Simulation summary

HSE06 predicts that PdNi2In (P4/mmm) (remark: doubtful: it relaxed to a cell whose proportions differ from the given one's by over 8%) has a V/N of 14.7 Å³ per atom.
HSEsol predicts that MnBa2O3 (Immm, No. 71) has a density of states within about 0.2 eV of the Fermi energy of 0.096 states/eV per atom, a spin polarization ratio near the Fermi energy of 50.56 % and a maximum local spin moment of 3.082 μ_B.
PBEsol gives CuAl3As2Se2 (P-4m2) a V/N of 22.1 Å³ per atom.
HSE06 gives CuRu2 (I4/mmm, No. 139) (remark: doubtful: it includes the strain energy of another functional's geometry) a formation energy per atom of 0.24 eV atom⁻¹.
MACE-MPA-0 (machine-learned potential) predicts that SnAl2MgO6 (R3, No. 146) (+0.5% (0001) biaxial strain) has a V/N of 10.2 Å³ per atom.
MACE-MPA-0 (machine-learned potential) predicts that TaSr2NO3 (Cmcm, No. 63) (-2.4% (010) biaxial strain) has an energy relative to the unstrained structure of 12.65 meV atom⁻¹ and a mean biaxial stress (tension positive) of -5.794 GPa.
r2SCAN predicts that AlIn3P2 (Ibam, No. 72) (keeping the Na3AlP2 lattice) has a lowest optical-branch frequency at the BZ center (negative for an imaginary mode) of -81.84 cm-1.
r2SCAN predicts that ZrWTa2C4 (Cmmm, No. 65) (keeping the Ta2WTiC4 lattice) has a calculated band gap Eg of 0.00 eV.
PET-MAD-S 1.6 (machine-learned potential) gives B3N2P (I-4m2, No. 119) (under 3 GPa) a lowest optical-branch frequency at the BZ center (negative for an imaginary mode) of 375.9 cm-1.
BLYP+U predicts that chalcopyrite zinc tin nitride (under 7.5 GPa) has a V/N of 13.5 Å³ per atom.
rVV10 gives MoTiSeTe3 (P3m1, No. 156) (remark: without LO-TO splitting) a maximum zone-center phonon frequency (no LO-TO splitting) of 278 cm-1.
r2SCAN predicts that hexagonal La2O3 (P-3m1) has a calculated band gap Eg of 4.24 eV. In the lab, it shows a band gap of 6.0 eV (indirect, approximate).
PET-OMAD-S (machine-learned potential) predicts that Au4Pt (I4/m, No. 87) (remark: without LO-TO splitting) has a maximum zone-center phonon frequency (no LO-TO splitting) of 142 cm-1.
HSE06 predicts that MgAl2O4 spinel (Fd-3m) has a calculated band gap Eg of 7.18 eV.
LDA predicts that strontium monosilicide (R-3m, No. 166) (keeping the SrAl lattice) has a density of states within about 0.2 eV of the Fermi energy of 0.665 states/eV per atom and an average Fermi velocity of 4.941 10⁵ m/s.
PBEsol gives Rb3CsTeSe (I2_12_12_1, No. 24) a polycrystalline longitudinal sound velocity of 2.456 km/s, a speed of sound (shear waves, polycrystal) of 1.272 km/s and a Debye temperature from elastic constants of 117.1 K.
LDA predicts that SrCO3 (R32) has a calculated band gap Eg of 4.63 eV.
r2SCAN predicts that La6Ge2SeS3 (C2) has a mean separation ⟨d⟩ between selenium and its 6 closest neighbors of 3.079 Å and a mean separation ⟨d⟩ between sulfur and its 6 closest neighbors of 3.027 Å.
MVS gives Ta5Sc (Cmmm, No. 65) a density of states within about 0.2 eV of the Fermi energy of 1.327 states/eV per atom.
r2SCAN gives barium acetylide (C2/c, No. 15) a low-frequency dielectric constant of 9.9.
PBEsol predicts that KCsH2I4 (I422, No. 97) (under 1 GPa) has a V/N of 34.5 Å³ per atom.
HSE03 predicts that RhAl (P4/mmm) (on the lattice of AgAl) has a calculated band gap Eg of 0.00 eV.
r2SCAN gives Al2S2Se (Imm2, No. 44) a direction-averaged hole mass mh (harmonic mean) of 0.816 mₑ, a shear modulus (VRH average) of 23.50 GPa, a VRH Young's modulus of 57.84 GPa, a Poisson's ratio from the Hill-averaged bulk and shear moduli of 0.231 and a polycrystalline longitudinal sound velocity of 4.838 km/s.
r2SCAN predicts that Pt4CrV (Pmmm, No. 47) (under uniaxial strain of +3% in the [010] direction) (remark: doubtful) has a lowest optical-branch frequency at the BZ center (negative for an imaginary mode) of 57.95 cm-1.
r2SCAN predicts that EuNaS2 (R-3m, No. 166) has a density of states within about 0.4 eV of the Fermi energy of 0.567 states/eV per atom, a spin polarization ratio near the Fermi energy of 93.10 % and a maximum local spin moment of 6.359 μ_B.
PBEsol predicts that WV (R-3m, No. 166) ((4,4) superlattice) has a V/N of 14.4 Å³ per atom.
rev-vdW-DF2 predicts that MgHg3O4 (Cmcm) has a direction-averaged hole mass mh (harmonic mean) of 4.466 mₑ.
r2SCAN gives NiRu2 (P-3m1, No. 164) (+0.8% (0001) biaxial strain) a 300 K lattice-scattering resistivity in the basal plane of 15.34 micro-ohm cm, a phonon-limited electrical resistivity ρc at 300 K of 23.17 micro-ohm cm, an e-ph coupling constant of 0.797 and an electron MFP at 300 K of 3.055 nm.
WC predicts that AgHf4C2S (P-6m2, No. 187) has a density of states within about 0.2 eV of the Fermi energy of 0.503 states/eV per atom.
AM05 gives La3YO (Pm-3m) a V/N of 26.6 Å³ per atom.
r2SCAN gives GaAl5As6 (C222) (on the lattice of GaAl5P6) an average nearest-neighbour interatomic distance of 2.367 Å and a ⟨d⟩ from the As site to its 4 NNs of 2.368 Å.
PBEsol gives GaInCr2O6 (Pm, No. 6) a polycrystalline longitudinal sound velocity of 6.569 km/s, a speed of sound (shear waves, polycrystal) of 3.169 km/s and a Debye temperature from elastic constants of 480.7 K.